First-principles data

cubic Cu3TaTe4 (P-43m), temperature: 300; Boltzmann equation in PET-MAD, on a structure that the potential relaxed and DFT didn't; mean lattice thermal conductivity at 300 K by the Boltzmann equation in a learned potential 5.75 W/(m K); lattice thermal conductivity in its best direction at 300 K by the Boltzmann equation in a learned potential 5.75 W/(m K); lattice thermal conductivity in its worst direction at 300 K by the Boltzmann equation in a learned potential 5.75 W/(m K); ratio of the best direction's lattice thermal conductivity to the worst's at 300 K by the Boltzmann equation in a learned potential 1.00; mean lattice thermal conductivity with one isotope of each element at 300 K by the Boltzmann equation in a learned potential 5.83 W/(m K); mean width of the phonons, as a share of their frequency, at 300 K by the Boltzmann equation in a learned potential 1.35 %
trigonal Li5BaYHgSb4 (P3m1), temperature: 300; Boltzmann equation in PET-MAD, on a structure that the potential relaxed and DFT didn't; mean lattice thermal conductivity at 300 K by the Boltzmann equation in a learned potential 0.85 W/(m K); lattice thermal conductivity in its best direction at 300 K by the Boltzmann equation in a learned potential 1.00 W/(m K); lattice thermal conductivity in its worst direction at 300 K by the Boltzmann equation in a learned potential 0.57 W/(m K); ratio of the best direction's lattice thermal conductivity to the worst's at 300 K by the Boltzmann equation in a learned potential 1.75; mean lattice thermal conductivity with one isotope of each element at 300 K by the Boltzmann equation in a learned potential 0.86 W/(m K); mean width of the phonons, as a share of their frequency, at 300 K by the Boltzmann equation in a learned potential 6.19 %